Calculated properties

bixbyite In$_{2}$O$_{3}$ (Ia$\bar{3}$, #206), complex of a Mg substitutional on In and a Mg substitutional on In (Mg$_{\mathrm{In}}$–Mg$_{\mathrm{In}}$), charge -1, spin 1/2, on the In site with 6 O at a mean 2.18 Å and the In site with 6 O at a mean 2.19 Å, about C1 symmetry, nucleus: O with 2 Mg at 2.10 to 2.26 Å and 1 In at 2.27 Å, with the most spin
functional: DFT-HSE06
remark: this charge is never the stable one
N$_{p}$↑ − N$_{p}$↓ in the atom's PAW sphere: 0.654 electrons

hexagonal La$_{2}$O$_{3}$, Fe substitutional on La (Fe$_{\mathrm{La}}$), charge 0, spin 5/2, about C3v symmetry, nucleus: O with 1 Fe at 1.93 Å and 3 La at 2.37 Å, 1.93 Å from the atom with the most spin
functional: DFT-HSE06
N$_{p}$↑ − N$_{p}$↓ in the atom's PAW sphere: 0.155 electrons

anatase TiO2 (I41/amd), Al on Ti's site next to Y on Ti's site, charge -1, spin 1/2, about Cs symmetry, nucleus: Ti with 6 O at 1.83 to 2.16 Å, 2.16 Å from the atom with the most spin
functional: DFT-HSE06
remark: this charge is never the stable one
N$_{p}$↑ − N$_{p}$↓ in the atom's PAW sphere: -0.003 electrons
d contribution to the site's PAW-sphere spin magnetisation: -0.017 electrons

wurtzite GaN, complex of a S substitutional on N and a Li substitutional on Ga (S$_{\mathrm{N}}$–Li$_{\mathrm{Ga}}$), charge 0, spin 1/2, about Cs symmetry, nucleus: N with 3 Ga at 1.94 to 1.97 Å and 1 Li at 2.23 Å, with the most spin
functional: DFT-HSE06
N$_{p}$↑ − N$_{p}$↓ in the atom's PAW sphere: 0.519 electrons

HfZrO$_{4}$ (Pc, #7), complex of an Y substitutional on Zr and an Y substitutional on Hf (Y$_{\mathrm{Zr}}$–Y$_{\mathrm{Hf}}$), polar orthorhombic phase, Hf and Zr in alternate (001) planes, charge -1, spin 1/2, about C1 symmetry, nucleus: O with 2 Hf at 2.12 to 2.16 Å, 1 O at 2.36 Å and 1 Y at 2.38 Å, with the most spin
functional: DFT-HSE06
remark: this charge is never the stable one
N$_{p}$↑ − N$_{p}$↓ in the atom's PAW sphere: 0.553 electrons

MgO (Fm-3m), B on Mg's site next to a vacancy of O, charge 0, spin 1/2, about Cs symmetry, nucleus: O with 1 B at 1.50 Å and 5 Mg at 2.09 to 2.40 Å, 1.5 Å from the atom with the most spin, mean of 2 alike
functional: DFT-HSE06
N$_{p}$↑ − N$_{p}$↓ in the atom's PAW sphere: 0.014 electrons

monoclinic HfO$_{2}$, complex of a Sn substitutional on Hf and a C substitutional on O (Sn$_{\mathrm{Hf}}$–C$_{\mathrm{O}}$), charge -1, spin 1/2, on the O site with 4 Hf at a mean 2.20 Å, about C1 symmetry, nucleus: O with 3 Hf at 2.08 to 2.14 Å, 2.68 Å from the atom with the most spin
functional: DFT-HSE06
remark: this charge is never the stable one
N$_{p}$↑ − N$_{p}$↓ in the atom's PAW sphere: 0.034 electrons

sapphire (Al$_{2}$O$_{3}$), complex of a Si substitutional on Al and a Hf substitutional on Al (Si$_{\mathrm{Al}}$–Hf$_{\mathrm{Al}}$), charge -1, spin 1/2, about C3 symmetry, nucleus: O with 4 Al at 1.86 to 1.98 Å, 3.0 Å from the atom with the most spin, mean of 3 alike
functional: DFT-HSE06
remark: this charge is never the stable one
N$_{p}$↑ − N$_{p}$↓ in the atom's PAW sphere: 0.014 electrons

hexagonal BN, complex of a H interstitial defect and a B-on-N antisite defect (H$_{\mathrm{i}}$–B$_{\mathrm{N}}$), at the measured lattice, charge 0, spin 1/2, about Cs symmetry, nucleus: N with 3 B at 1.45 Å, 3.26 Å from the atom with the most spin, mean of 2 alike
functional: DFT-HSE06
N$_{p}$↑ − N$_{p}$↓ in the atom's PAW sphere: 0.009 electrons

beta-Ga$_{2}$O$_{3}$ (C2/m, #12), complex of a native O interstitial and an In substitutional on Ga (O$_{\mathrm{i}}$–In$_{\mathrm{Ga}}$), charge -1, spin 1/2, on the Ga site with 6 O at a mean 2.00 Å, about C1 symmetry, nucleus: O with 2 Ga at 2.02 to 2.10 Å, 2 O at 2.15 to 2.16 Å and 1 In at 2.29 Å, part of the defect and with the most spin
functional: DFT-HSE06
remark: this charge is never the stable one
N$_{p}$↑ − N$_{p}$↓ in the atom's PAW sphere: 0.591 electrons

monoclinic ZrO$_{2}$ (P2$_{1}$/c, #14), Cd substitutional on Zr (Cd$_{\mathrm{Zr}}$), charge -1, spin 1/2, about C1 symmetry, nucleus: O with 2 Zr at 2.10 to 2.15 Å, 1 O at 2.39 Å and 1 Cd at 2.48 Å, with the most spin
functional: DFT-HSE06
remark: this charge is never the stable one
N$_{p}$↑ − N$_{p}$↓ in the atom's PAW sphere: 0.600 electrons

zircon-type HfSiO$_{4}$, complex of a F substitutional on O and a F substitutional on O (F$_{\mathrm{O}}$–F$_{\mathrm{O}}$), charge +1, spin 1/2, about C2 symmetry, nucleus: O with 1 Si at 1.63 Å and 2 Hf at 2.13 to 2.24 Å, 3.41 Å from the atom with the most spin, mean of 2 alike
functional: DFT-HSE06
remark: this charge is never the stable one
N$_{p}$↑ − N$_{p}$↓ in the atom's PAW sphere: 0.010 electrons